1. aqueous oxidation of the Si-Si bond of SiH-Si at a corner of a ten-atom cage cut from silicon and capped with H, as on a (111) face (a cluster model of silicon) by H2O2, +3 explicit H2O, 1 M etchant, 1-step oxidation: ωB97M-V/SMD//B3LYP-D4 (remark: this method missed its lab check) gas-phase electronic term ΔE‡_gas of the Gibbs energy of activation at 25 °C 43.1 kJ/mol, continuum solvation term of the activation Gibbs energy ΔG‡ at 25 °C 22.8 kJ/mol, ZPE correction to the activation free energy at 25 °C -0.6 kJ/mol, finite-temperature enthalpy correction to the Gibbs free energy barrier (without ZPVE) at 25 °C -0.2 kJ/mol, entropic barrier −TΔS‡ at 25 °C 55.9 kJ/mol
2. aqueous oxidation of the Si-Si bond of Si(SiH3)(SnH3)(OH)-SiH3 (a cluster model of SiGeSn) by peracetic acid, 3 extra explicit H2O, [etchant] = 1 M, multistep oxidation pathway: ωB97M-V/SMD//B3LYP-D4 (remark: this method missed its lab check) gas-phase electronic term ΔE‡_gas of the Gibbs energy of activation at 25 °C 75.3 kJ/mol, continuum solvation term of the activation Gibbs energy ΔG‡ at 25 °C -48.3 kJ/mol, ZPE correction to the activation free energy at 25 °C 1.0 kJ/mol, finite-temperature enthalpy correction to the Gibbs free energy barrier (without ZPVE) at 25 °C -0.5 kJ/mol, entropic barrier −TΔS‡ at 25 °C 57.1 kJ/mol
3. Ge-Ge bond cleavage by F⁻ in the germanium cluster model Ge(GeH3)(OH)2-GeH3 in water, direct mechanism with no adduct intermediate, 3 additional explicit waters, etchant concentration 1 mol/L: ωB97M-V/SMD//B3LYP-D4 (remark: this method missed its lab check; ωB97M-V's barriers for Ge and SiGe are far above those from measured etch rates) gas-phase electronic term ΔE‡_gas of the Gibbs energy of activation at 25 °C -55.9 kJ/mol, continuum solvation term of the activation Gibbs energy ΔG‡ at 25 °C 118.4 kJ/mol, ZPE correction to the activation free energy at 25 °C -3.6 kJ/mol, finite-temperature enthalpy correction to the Gibbs free energy barrier (without ZPVE) at 25 °C -3.5 kJ/mol, entropic barrier −TΔS‡ at 25 °C 62.6 kJ/mol
4. cleavage of the germanium–hydrogen bond by aqueous F⁻ in germanium modeled as a Ge(GeH3)F2–H cluster, associative attack at 1 molar etchant, with 3 more water molecules included explicitly: ωB97M-V/SMD//B3LYP-D4 (remark: this method missed its lab check; ωB97M-V's barriers for Ge and SiGe are far above those from measured etch rates) gas-phase electronic term ΔE‡_gas of the Gibbs energy of activation at 25 °C 71.6 kJ/mol, continuum solvation term of the activation Gibbs energy ΔG‡ at 25 °C 7.0 kJ/mol, ZPE correction to the activation free energy at 25 °C -0.7 kJ/mol, finite-temperature enthalpy correction to the Gibbs free energy barrier (without ZPVE) at 25 °C -6.2 kJ/mol, entropic barrier −TΔS‡ at 25 °C 70.8 kJ/mol
5. Si nitride Si-N bond cleavage by HF + H3O⁺ (SiF3-NH2 cluster, water as solvent), with 3 extra water molecules treated explicitly, 1 mol L⁻¹ preassembled etchant, via an associative pathway: ωB97M-V/SMD//B3LYP-D4 (remark: this method missed its lab check; ωB97M-V's Si-N barriers are far below those from measured etch rates) gas-phase electronic term ΔE‡_gas of the Gibbs energy of activation at 25 °C 70.0 kJ/mol, continuum solvation term of the activation Gibbs energy ΔG‡ at 25 °C 9.8 kJ/mol, ZPE correction to the activation free energy at 25 °C -6.2 kJ/mol, finite-temperature enthalpy correction to the Gibbs free energy barrier (without ZPVE) at 25 °C 0.1 kJ/mol, entropic barrier −TΔS‡ at 25 °C -0.7 kJ/mol
6. the aqueous cleavage of the Si-F bond of Si(OSiH3)3-F (a cluster model of fluorinated SiO2) by acid hydrolysis with H3O⁺, 3 further explicit waters, etchant at 1 mol/L, associative path: ωB97M-V/SMD//B3LYP-D4 (remark: this method missed its lab check; probably too high, as the hydronium must stay beside the bond) gas-phase electronic term ΔE‡_gas of the Gibbs energy of activation at 25 °C 31.1 kJ/mol, continuum solvation term of the activation Gibbs energy ΔG‡ at 25 °C 10.0 kJ/mol, ZPE correction to the activation free energy at 25 °C 3.1 kJ/mol, finite-temperature enthalpy correction to the Gibbs free energy barrier (without ZPVE) at 25 °C -5.7 kJ/mol, entropic barrier −TΔS‡ at 25 °C 70.1 kJ/mol
7. Si–C bond hydrolysis of the low-k SiCOH model cluster SiF3-CH3 in liquid water, no further explicit waters, etchant at 1 mol/L, direct path with no adduct: ωB97M-V/SMD//B3LYP-D4 (remark: this method missed its lab check) gas-phase electronic term ΔE‡_gas of the Gibbs energy of activation at 25 °C 181.1 kJ/mol, continuum solvation term of the activation Gibbs energy ΔG‡ at 25 °C -8.8 kJ/mol, ZPE correction to the activation free energy at 25 °C -3.9 kJ/mol, finite-temperature enthalpy correction to the Gibbs free energy barrier (without ZPVE) at 25 °C -3.3 kJ/mol, entropic barrier −TΔS‡ at 25 °C 29.1 kJ/mol
8. aqueous cleavage of the Sb-O bond of Sb(OH)2-OSb(OH)2 (a cluster model of the native oxide of a III-V compound of Sb) by HCl, with 3 extra water molecules treated explicitly, 1 mol L⁻¹ preassembled etchant, via an associative pathway: ωB97M-V/SMD//B3LYP-D4 (remark: this method missed its lab check) gas-phase electronic term ΔE‡_gas of the Gibbs energy of activation at 25 °C 7.3 kJ/mol, continuum solvation term of the activation Gibbs energy ΔG‡ at 25 °C 24.8 kJ/mol, ZPE correction to the activation free energy at 25 °C -8.8 kJ/mol, finite-temperature enthalpy correction to the Gibbs free energy barrier (without ZPVE) at 25 °C -4.5 kJ/mol, entropic barrier −TΔS‡ at 25 °C 8.9 kJ/mol
9. the aqueous cleavage of the Si-O bond of Si(CH3)2(OH)-OSi(OH)3 (a cluster model of a low-k organosilicate) by HF with H3O⁺, 3 further explicit waters, etchant at 1 mol/L, its parts already together, direct path with no adduct: ωB97M-V/SMD//B3LYP-D4 (remark: this method missed its lab check; a lower path may exist) gas-phase electronic term ΔE‡_gas of the Gibbs energy of activation at 25 °C -15.1 kJ/mol, continuum solvation term of the activation Gibbs energy ΔG‡ at 25 °C 26.3 kJ/mol, ZPE correction to the activation free energy at 25 °C 9.3 kJ/mol, finite-temperature enthalpy correction to the Gibbs free energy barrier (without ZPVE) at 25 °C -2.0 kJ/mol, entropic barrier −TΔS‡ at 25 °C 58.7 kJ/mol
10. ethylenediamine-assisted hydrolysis of the Si–O bond in Si(OH)3-OSi(OH)3 (SiO2 cluster model) in aqueous solution, associative attack at 1 molar etchant, with 3 more water molecules included explicitly: ωB97M-V/SMD//B3LYP-D4 (remark: this method missed its lab check) gas-phase electronic term ΔE‡_gas of the Gibbs energy of activation at 25 °C -64.1 kJ/mol, continuum solvation term of the activation Gibbs energy ΔG‡ at 25 °C 15.7 kJ/mol, ZPE correction to the activation free energy at 25 °C 24.4 kJ/mol, finite-temperature enthalpy correction to the Gibbs free energy barrier (without ZPVE) at 25 °C -7.0 kJ/mol, entropic barrier −TΔS‡ at 25 °C 71.2 kJ/mol
11. aqueous cleavage of the Ge-Ge bond of GeH2(GeH3)-GeH3 (a cluster model of germanium) by HF with HCl, direct reaction with 1 M pre-associated etchant without forming an adduct, 3 extra explicit solvent waters: ωB97M-V/SMD//B3LYP-D4 (remark: this method missed its lab check; ωB97M-V's barriers for Ge and SiGe are far above those from measured etch rates) gas-phase electronic term ΔE‡_gas of the Gibbs energy of activation at 25 °C 102.8 kJ/mol, continuum solvation term of the activation Gibbs energy ΔG‡ at 25 °C 15.4 kJ/mol, ZPE correction to the activation free energy at 25 °C -4.7 kJ/mol, finite-temperature enthalpy correction to the Gibbs free energy barrier (without ZPVE) at 25 °C 5.4 kJ/mol, entropic barrier −TΔS‡ at 25 °C 43.8 kJ/mol
12. hydrolytic cleavage of the silicon–oxygen bond of the SiO2 model compound Si(OH)3-OSi(OH)3 facilitated by aqueous HF, associative attack at 1 molar etchant, with 3 more water molecules included explicitly: ωB97M-V/SMD//B3LYP-D4 (remark: this method missed its lab check) gas-phase electronic term ΔE‡_gas of the Gibbs energy of activation at 25 °C 8.2 kJ/mol, continuum solvation term of the activation Gibbs energy ΔG‡ at 25 °C 9.6 kJ/mol, ZPE correction to the activation free energy at 25 °C 5.6 kJ/mol, finite-temperature enthalpy correction to the Gibbs free energy barrier (without ZPVE) at 25 °C -9.9 kJ/mol, entropic barrier −TΔS‡ at 25 °C 77.0 kJ/mol
13. P-O cleavage in PO(OH)2-OSi(OH)3 (cluster model of PSG, etchant: HF, solvent: water), associative attack at 1 molar etchant, with 3 more water molecules included explicitly: ωB97M-V/SMD//B3LYP-D4 (remark: this method missed its lab check) gas-phase electronic term ΔE‡_gas of the Gibbs energy of activation at 25 °C 37.8 kJ/mol, continuum solvation term of the activation Gibbs energy ΔG‡ at 25 °C 62.2 kJ/mol, ZPE correction to the activation free energy at 25 °C 3.4 kJ/mol, finite-temperature enthalpy correction to the Gibbs free energy barrier (without ZPVE) at 25 °C -2.0 kJ/mol, entropic barrier −TΔS‡ at 25 °C 4.6 kJ/mol
14. hydrolytic cleavage of the silicon–nitrogen bond of the SiCN model compound Si(CH2SiH3)(OH)2-NHSiH3 facilitated by aqueous H3PO4, associative attack at 1 molar etchant, with 3 more water molecules included explicitly: ωB97M-V/SMD//B3LYP-D4 (remark: this method missed its lab check; ωB97M-V's Si-N barriers are far below those from measured etch rates) gas-phase electronic term ΔE‡_gas of the Gibbs energy of activation at 25 °C -47.1 kJ/mol, continuum solvation term of the activation Gibbs energy ΔG‡ at 25 °C 13.2 kJ/mol, ZPE correction to the activation free energy at 25 °C 16.8 kJ/mol, finite-temperature enthalpy correction to the Gibbs free energy barrier (without ZPVE) at 25 °C -2.4 kJ/mol, entropic barrier −TΔS‡ at 25 °C 61.2 kJ/mol
15. the aqueous cleavage of the Si-F bond of SiF3-F by HO2⁻ (keeping its O-O bond), 3 further explicit waters, etchant at 1 mol/L, associative path: ωB97M-V/SMD//B3LYP-D4 (remark: this method missed its lab check) gas-phase electronic term ΔE‡_gas of the Gibbs energy of activation at 25 °C 111.6 kJ/mol, continuum solvation term of the activation Gibbs energy ΔG‡ at 25 °C -43.3 kJ/mol, ZPE correction to the activation free energy at 25 °C -9.7 kJ/mol, finite-temperature enthalpy correction to the Gibbs free energy barrier (without ZPVE) at 25 °C -4.1 kJ/mol, entropic barrier −TΔS‡ at 25 °C 11.0 kJ/mol
16. oxidative attack of H2O2 on the Si–Si bond of SiH(OH)2–SiH3 (a cluster representing silicon) in water, 3 extra explicit H2O, [etchant] = 1 M, multistep oxidation pathway: ωB97M-V/SMD//B3LYP-D4 (remark: this method missed its lab check) gas-phase electronic term ΔE‡_gas of the Gibbs energy of activation at 25 °C -31.6 kJ/mol, continuum solvation term of the activation Gibbs energy ΔG‡ at 25 °C 72.0 kJ/mol, ZPE correction to the activation free energy at 25 °C 3.5 kJ/mol, finite-temperature enthalpy correction to the Gibbs free energy barrier (without ZPVE) at 25 °C -3.6 kJ/mol, entropic barrier −TΔS‡ at 25 °C 58.4 kJ/mol